We ran r2SCAN shifted to the HSE06 gap on triclinic HgAsP (P1) and found that its refractive index at 589 nm (at 50° from b) is 4.06, its refractive index at 589 nm (at 33° from c) is 4.20 and its refractive index at 589 nm (at 58° from c) is 5.10. We ran r2SCAN+rVV10 shifted to the HSE06 gap on monoclinic SmDyNBrCl2 (C2/m) and found that its refractive index at 589 nm (at 19° from a) is 2.05, its refractive index at 589 nm (along b) is 2.13 and its refractive index at 589 nm (at 47° from c) is 2.13. We ran r2SCAN+rVV10 shifted to the HSE06 gap on monoclinic Mg3In2F8 (C2/m) and found that its refractive index at 589 nm (nearly perpendicular to the bc plane) is 1.61, its refractive index at 589 nm (at 3° from c) is 1.78 and its refractive index at 589 nm (along b) is 1.81. When rhombohedral Ni2FeNbO6 (R3) is calculated with r2SCAN+U shifted to the HSE06 gap, the refractive index at 589 nm (across c) is 2.39 and the refractive index at 589 nm (along c) is 2.31. We ran r2SCAN+rVV10 shifted to the HSE06 gap on trigonal SrScInBr6 (P-31c) and found that its refractive index at 589 nm (across c) is 2.03 and its refractive index at 589 nm (along c) is 2.02. When monoclinic NaYZrS4 (P2/m) is calculated with r2SCAN shifted to the HSE06 gap, the refractive index at 589 nm (at 28° from c) is 2.39, the refractive index at 589 nm (along b) is 2.76 and the refractive index at 589 nm (at 10° from a) is 2.83. We ran r2SCAN+U shifted to the HSE06 gap on monoclinic RbK2GdCr2O8 (C2) and found that its refractive index at 589 nm (nearly perpendicular to the bc plane) is 2.06, its refractive index at 589 nm (along b) is 2.08 and its refractive index at 589 nm (at 7° from c) is 2.16. We ran r2SCAN+rVV10 shifted to the HSE06 gap on trigonal CsNaTeCl6 (P312) and found that its refractive index at 589 nm (across c) is 1.92 and its refractive index at 589 nm (along c) is 1.93. We ran r2SCAN shifted to the HSE06 gap on hexagonal CsGaSiO4 (P6_3) and found that its refractive index at 589 nm (across c) is 1.64 and its refractive index at 589 nm (along c) is 1.62. When tetragonal Sm2O2Te (I4/mmm) is calculated with r2SCAN shifted to the HSE06 gap, the refractive index at 589 nm (across c) is 2.77 and the refractive index at 589 nm (along c) is 2.46. When monoclinic plutonium tetrabromide (C2/c) is calculated with r2SCAN+rVV10 shifted to the HSE06 gap, the refractive index at 589 nm (at 30° from a) is 2.11, the refractive index at 589 nm (along b) is 2.22 and the refractive index at 589 nm (at 30° from c) is 2.41. When monoclinic Tl3Pb2US6 (C2/m) is calculated with r2SCAN+rVV10 shifted to the HSE06 gap, the refractive index at 589 nm (at 6° from c) is 3.06, the refractive index at 589 nm (nearly perpendicular to the bc plane) is 3.12 and the refractive index at 589 nm (along b) is 3.13. When monoclinic PuH2Cl6 (C2/c) is calculated with r2SCAN+rVV10 shifted to the HSE06 gap, the refractive index at 589 nm (at 28° from a) is 1.77, the refractive index at 589 nm (at 19° from c) is 1.91 and the refractive index at 589 nm (along b) is 1.92. We ran r2SCAN shifted to the HSE06 gap on tetragonal TlPuF4 (P4/mmm) and found that its refractive index at 589 nm (across c) is 1.73 and its refractive index at 589 nm (along c) is 1.72. We ran r2SCAN+rVV10 shifted to the HSE06 gap on Na2SrPuBr8 (P2/m) and found that its refractive index at 589 nm (at 43° from a) is 2.02, its refractive index at 589 nm (along b) is 2.04 and its refractive index at 589 nm (at 45° from c) is 2.09. When rhombohedral KU2(PO4)3 (R-3c) is calculated with r2SCAN+U shifted to the HSE06 gap, the refractive index at 589 nm (across c) is 1.64 and the refractive index at 589 nm (along c) is 1.66.